Simulation summary

When the (010) surface of PtPdTe2Se2 (space group Pc) (13.0 Å film) is calculated with rVV10, the theoretical electronic band gap is 0.00 eV.
We ran HSE03 on the (010) orthorhombic GaAlBAs3 surface (space group Imm2, No. 44) (t_film = 11.3 Å) and found that its theoretical electronic band gap is 0.55 eV.
We ran WC on orthorhombic Hf2CrN3 (space group Immm, No. 71) and found that its theoretical electronic band gap is 0.00 eV.
We ran HSE06 hybrid DFT on a (10-10) film of Sc3IrGa2Al3 (about 12 Å thick (on the ordered crystal's own axes)) and found that its theoretical electronic band gap is 0.00 eV.